DFT results

1. Gd5NiBi3 (No. 193): PBE+U unit cell dimension a 9.402 angstrom, cell length c 6.566 angstrom
2. AgCuAl2 (No. 47): DFT (PBEsol) average volume per atom 14.6 A^3/atom
3. NbMoCSi (No. 156), ordered P3m1 structure with 57% unlike-atom pairs: SevenNet-0 (machine-learned potential) energy per atom referenced to the P3m1-ordered phase with 14% unlike pairs -28.50 meV atom⁻¹
4. Cd2STe (R3m): DFT (r2SCAN) incompressibility 43 GPa
5. HfVO4 (No. 7), -3% (001) biaxial strain: PET-OMat-S (machine-learned potential) strain energy 22.15 meV atom⁻¹, ⟨σ_∥⟩ (tension positive) -11.13 GPa
6. ZnGeSi2N4 (No. 82), at a pressure of 1.5 GPa: MACE-MPA-0 (machine-learned potential) average volume per atom 11.5 A^3/atom
7. Cu2Sc2S3Se (No. 5), at a pressure of 1.5 GPa: revPBE calculated lowest direct bandgap 1.345 eV
8. W2MoN3 (No. 71), with the lattice vectors of Hf2MoN3: DFT (PBEsol) DOS within ~0.2 eV of E_F 0.851 states/eV per atom